Formula & Symmetry & Functional & Result \\
\hline
monoclinic Au$_2$PdMg$_8$ & C2/m, no. 12 & r²SCAN & unscreened plasma frequency 6.07 eV; square root of the mean-square Fermi velocity 9.24 ×10⁵ m/s; electrical resistivity times electron MFP 13.0 ×10⁻¹⁶ Ω m²; lowest plasma frequency ω$_p$ 5.32 eV; maximum plasma frequency 6.44 eV; product of resistivity and electron mean free path along the most favourable axis 11.5 ×10⁻¹⁶ Ω m² \\
Sr2Ag3AuAl4 & P-4m2 & r²SCAN & unscreened plasma frequency 5.25 eV; square root of the mean-square Fermi velocity 7.29 ×10⁵ m/s; electrical resistivity times electron MFP 13.6 ×10⁻¹⁶ Ω m²; lowest plasma frequency ω$_p$ 4.21 eV; maximum plasma frequency 5.70 eV; product of resistivity and electron mean free path along the most favourable axis 11.0 ×10⁻¹⁶ Ω m² \\
ZnHf4N3 & P63/mmc & r²SCAN & unscreened plasma frequency 3.29 eV; square root of the mean-square Fermi velocity 4.02 ×10⁵ m/s; electrical resistivity times electron MFP 19.2 ×10⁻¹⁶ Ω m²; lowest plasma frequency ω$_p$ 3.10 eV; maximum plasma frequency 3.39 eV; product of resistivity and electron mean free path along the most favourable axis 18.0 ×10⁻¹⁶ Ω m² \\
trigonal Hg$_5$TeSe$_4$ & P3m1, no. 156 & r2SCAN+rVV10 & unscreened plasma frequency 0.40 eV; square root of the mean-square Fermi velocity 2.30 ×10⁵ m/s; electrical resistivity times electron MFP 871 ×10⁻¹⁶ Ω m²; lowest plasma frequency ω$_p$ 0.23 eV; maximum plasma frequency 0.46 eV; product of resistivity and electron mean free path along the most favourable axis 635 ×10⁻¹⁶ Ω m² \\
tetragonal Pd$_7$MnSb$_2$As$_2$ & I4/mmm, no. 139 & r²SCAN & unscreened plasma frequency 4.34 eV; square root of the mean-square Fermi velocity 6.18 ×10⁵ m/s; electrical resistivity times electron MFP 17.5 ×10⁻¹⁶ Ω m²; lowest plasma frequency ω$_p$ 3.03 eV; maximum plasma frequency 4.86 eV; product of resistivity and electron mean free path along the most favourable axis 14.2 ×10⁻¹⁶ Ω m² \\
rhombohedral Mn$_3$NbP$_6$O$_{24}$ & R3, no. 146 & r2SCAN+U & unscreened plasma frequency 0.33 eV; square root of the mean-square Fermi velocity 0.34 ×10⁵ m/s; electrical resistivity times electron MFP 175 ×10⁻¹⁶ Ω m²; lowest plasma frequency ω$_p$ 0.27 eV; maximum plasma frequency 0.41 eV; product of resistivity and electron mean free path along the most favourable axis 119 ×10⁻¹⁶ Ω m² \\
rhombohedral Zn$_6$Ti & R$\bar{3}$m, no. 166 & r²SCAN & unscreened plasma frequency 4.54 eV; square root of the mean-square Fermi velocity 4.96 ×10⁵ m/s; electrical resistivity times electron MFP 12.8 ×10⁻¹⁶ Ω m²; lowest plasma frequency ω$_p$ 4.17 eV; maximum plasma frequency 4.71 eV; product of resistivity and electron mean free path along the most favourable axis 12.0 ×10⁻¹⁶ Ω m² \\
trigonal Al$_2$Zn$_2$AgCa & P$\bar{3}$m1, no. 164 & r²SCAN & unscreened plasma frequency 6.07 eV; square root of the mean-square Fermi velocity 9.24 ×10⁵ m/s; electrical resistivity times electron MFP 12.6 ×10⁻¹⁶ Ω m²; lowest plasma frequency ω$_p$ 4.63 eV; maximum plasma frequency 6.67 eV; product of resistivity and electron mean free path along the most favourable axis 10.7 ×10⁻¹⁶ Ω m² \\
rhombohedral Ni$_4$Ti$_3$ & R$\bar{3}$, no. 148 & r²SCAN & unscreened plasma frequency 2.51 eV; square root of the mean-square Fermi velocity 2.10 ×10⁵ m/s; electrical resistivity times electron MFP 17.5 ×10⁻¹⁶ Ω m²; lowest plasma frequency ω$_p$ 2.26 eV; maximum plasma frequency 2.95 eV; product of resistivity and electron mean free path along the most favourable axis 13.3 ×10⁻¹⁶ Ω m² \\
Ni4Cu3Ge & Pmma & r²SCAN & unscreened plasma frequency 4.26 eV; square root of the mean-square Fermi velocity 4.05 ×10⁵ m/s; electrical resistivity times electron MFP 11.4 ×10⁻¹⁶ Ω m²; lowest plasma frequency ω$_p$ 4.01 eV; maximum plasma frequency 4.49 eV; product of resistivity and electron mean free path along the most favourable axis 10.1 ×10⁻¹⁶ Ω m² \\
AuZnIn & F-43m & r²SCAN & unscreened plasma frequency 8.62 eV; square root of the mean-square Fermi velocity 13.4 ×10⁵ m/s; electrical resistivity times electron MFP 9.12 ×10⁻¹⁶ Ω m² \\
rhombohedral SnHf$_2$P & R3m, no. 160 & r²SCAN & unscreened plasma frequency 4.47 eV; square root of the mean-square Fermi velocity 6.67 ×10⁵ m/s; electrical resistivity times electron MFP 17.9 ×10⁻¹⁶ Ω m²; lowest plasma frequency ω$_p$ 3.37 eV; maximum plasma frequency 4.93 eV; product of resistivity and electron mean free path along the most favourable axis 14.8 ×10⁻¹⁶ Ω m² \\